{"formula": "cinnabar-type HgSe", "sg": "P3221", "xc": "PBE+D3(BJ)", "lattice parameter a [Å]": 4.284, "lattice parameter c [Å]": 9.784, "volumetric mass density [g/cm³]": 8.956, "mean nearest-neighbour distance [Å]": 2.564, "minimum first-shell distance around Se [Å]": 2.564, "longest Se bond length in the first coordination shell [Å]": 2.564, "observed": "HgSe (F-43m): density = 8.25 g/cm³ (300 K)"}
{"formula": "AlO3Sc", "sg": "R3c", "case": "+3% biaxial strain in (0001), no Poisson relaxation", "xc": "SevenNet-0 (machine-learned potential)", "lowest q = 0 optical phonon frequency ν_opt (minus sign if imaginary) [cm⁻¹]": 206.5}
{"formula": "O4PbRu", "sg": "Cmmm", "case": "at a pressure of 8 GPa", "xc": "MACE-MPA-0 (machine-learned potential)", "atomic volume [Å^3/atom]": 12.3}
{"formula": "BrRe3Se2Te2", "case": "sheet, biaxially strained in plane by +1.5%", "xc": "HSE06@PBE", "computed Eg^dir [eV]": 1.833}
{"formula": "chalcopyrite BeGeP2", "case": "ε_[001] = -3%, uniaxial", "xc": "PBEsol", "atomic volume [Å^3/atom]": 17.2}
{"formula": "CdLaPd", "sg": "P-62m", "xc": "LDA (VWN)", "average DOS within approximately ±0.2 eV of the Fermi level [states/eV per atom]": 0.678}
{"formula": "TaTi", "sg": "Cmmm", "case": "[100] axis strained by +2.4%, remaining dimensions unchanged", "xc": "EAM (force field)", "elastic strain energy [meV atom⁻¹]": 5.377, "uniaxial stress (tension positive) [GPa]": 3.997}
{"formula": "CIn2SV", "sg": "P-6m2", "xc": "PBEsol", "magnetic moment [Bohr magnetons per atom]": 0.11}
{"formula": "gamma-Co2O4Si", "case": "ε_biax = +1.5% in the (001) plane", "xc": "LDA", "electron spin polarization in an energy window around EF [%]": -99.76, "maximum local spin moment [μB]": 2.600, "observed": "unstrained Co2O4Si (olivine, Pnma): ordered moment = 3.37 μB (single crystal, for Co, 2.5 K, Co2 site (x,1/4,z), total moment, single-crystal neutron diffraction)"}
{"formula": "Ba2FeNbO6", "sg": "P4/mmm", "xc": "LDA", "remark": "not the ground state", "magnetic moment [Bohr magnetons per atom]": 0.38}
{"formula": "N4PbSi2", "sg": "Pm", "xc": "GFN1-xTB (tight binding)", "remark": "without LO-TO splitting", "highest-frequency Γ mode without LO–TO splitting [cm⁻¹]": 860}
{"formula": "NiPd2PtSi2", "sg": "P-4m2", "xc": "PET-OMat-S (machine-learned potential)", "bulk modulus [GPa]": 169}
{"formula": "ordered Cd0.25Zn0.75Se", "sg": "Pmm2", "case": "ε_biax = +1.2% in the (100) plane", "xc": "Stillinger-Weber (force field)", "elastic strain energy [meV atom⁻¹]": 2.529, "mean in-plane stress σ∥ (positive = tensile) [GPa]": 1.402}
{"formula": "N3RuTa2", "sg": "P-6", "xc": "MACE-MPA-0 (machine-learned potential)", "E_form [eV/atom]": -0.47}
{"formula": "Al2BiO6Sc", "sg": "R3", "case": "ε_biax = +1% in the (0001) plane", "xc": "r2SCAN", "atomic volume [Å^3/atom]": 10.5}
{"formula": "ordered SnS0.2Se1.8", "sg": "P3m1", "xc": "HSE06@PBE", "computed Eg^dir [eV]": 1.348}